DFT results

According to PBEsol, adsorbed atomic O on the (111) surface of rhodium (Rh) [Fm-3m, #225] (O adsorbed at the close-packed B step (triangular microfacet) of unreconstructed stepped (332) with 12.3 Å wide terraces, coordinated to 2 edge Rh, one adsorbate every 8.0 Å along the step) (remark: not checked against measurements) has a ΔE vs. lowest-energy terrace site of -0.18 eV. According to r2SCAN+rVV10//rev-vdW-DF2, SiB3 [Imma] (remark: not checked against measurements) has a ΔE_f of -0.04 eV/atom. At the r2SCAN+rVV10 level, an isolated Nb atom on unsupported graphene with a divacancy whose rim has 4 C sites occupied by N (relaxed adsorption geometry) shows a q_Bader(Nb) of 1.68 e and a d_min(Nb–N) of 2.08 Å. At the transition-state theory on r2SCAN+rVV10 level, HfCl4 adsorbed on a full inhibitor layer of methanesulfonic acid (bound by MeSO3H + OH* → CH3SO3* + H2O; 4.2 per nm²), less one molecule per cell, on amorphous HfO2 with 6.7 OH/nm² (A = 1.19 nm² per cell) (remark: not checked against measurements; one patch of a glass that a learned potential made; the reference layer relaxed to a lower form; with estimated vibrations) shows an Arrhenius E_a for molecular desorption at 250 °C of 1.22 eV, a lg(A/s⁻¹) for desorption of the undissociated molecule, T = 250 °C of 17.6, a log10(k_des/s⁻¹) for molecular desorption at 150 °C of 3.1, a log10(k_des/s⁻¹) for molecular desorption at 250 °C of 5.9 and a log10(k_des/s⁻¹) for molecular desorption at 350 °C of 7.7. At the CCSD(T)//ωB97X-D3(BJ) level, the reaction C3H8(g) → C2H5(g) + CH3(g) (parent molecule: propane) (remark: not checked against measurements) shows a D_0 of 3.74 eV. According to r2SCAN + defect scattering theory, interstitial P in CoSi [P213] (remark: not checked against measurements; only the initial slope, as a whole at.% may add far less; may not be converged with the cell's size; a host atom left its site as it relaxed) has a dilute-limit defect resistivity per at.% of 2350 μΩ cm per at.%. At the ωB97M-V/SMD//B3LYP-D4 with 12 explicit outer waters level, [Si(C2H3O2)2(OH)4]2− in water (octahedral, singlet, ligand bound by 2 carboxyl O; ligand, in any protonation state: acetate) shows a net intrinsic atomic orbital charge of the outer-sphere water molecules of -0.58 e. At the CCSD(T)//PBE0-D3(BJ) level, the gas-phase reaction AuMe3(PH3) → AuMe3 + PH3 shows a bond dissociation enthalpy (BDE) at 298 K of 112.9 kJ/mol.